Task: estimate the PBE result for silver copper chloride (AgCuCl2) [P3m1, trigonal] (at 6 GPa) (remark: without LO-TO splitting).
Answer: top zone-centre optical mode 317 cm⁻¹

Task: estimate the PBE+U result for Cr3Tl2Se6O18 [P1].
Answer: cell length a 4.964 Å, b 10.22 Å and length of lattice vector c 10.35 Å

Q: What does PBE+D3(BJ) give for tantalum tungsten selenide (TaWSe4) [P-3m1, trigonal]?
A: The ΔE_f is -0.67 eV per atom.

Task: estimate the PBEsol result for full-Heusler NbFe2Al [Fm-3m] (+1.5% biaxial strain in the (001) plane) (remark: without LO-TO splitting).
Answer: top zone-centre optical mode 348 cm⁻¹

Q: What does rev-vdW-DF2 give for PtPdSe2S2 [P2_1, monoclinic] (+3% uniaxial strain along [100]) (remark: doubtful)?
A: The b is 7.580 Å.

Task: estimate the WC result for magnesium zinc oxide (Mg3Zn2O5) [I4/mmm, tetragonal].
Answer: computed E_g (direct) 2.835 eV

Task: estimate the PBE result for HZO [P-4m2, tetragonal].
Answer: theoretical density 8.112 g/cc, average distance from each atom to its closest neighbor 2.072 Å, cell length a 3.605 Å, length of lattice vector c 5.255 Å and mean distance d_avg of the 4 nearest atoms from the Zr site 2.077 Å

Q: What does PET-OMAD-S (machine-learned potential) give for In5AsSb4 [R3m, rhombohedral] (remark: without LO-TO splitting)?
A: The top zone-centre optical mode is 204 cm⁻¹.

Task: estimate the rev-vdW-DF2 result for molybdenum tungsten telluride (MoWTe4) [P-3m1, trigonal].
Answer: volume per atom 25.4 Å3/atom

Task: estimate the HSE06 result for AlBAs2 [P-4m2, tetragonal].
Answer: computed E_g (direct) 1.444 eV

Task: estimate the rev-vdW-DF2 result for PbGeO2 [Cm, monoclinic].
Answer: volume per atom 17.5 Å3/atom

Q: What does r2SCAN give for tantalum vanadium titanium carbide (Ta2V2TiC5) [I4/mmm, tetragonal]?
A: The theoretical density is 9.311 g/cc, the average distance from each atom to its closest neighbor is 2.100 Å, the cell length a is 3.074 Å, the length of lattice vector c is 21.58 Å and the mean distance d_avg of the 6 nearest atoms from the V site is 2.159 Å.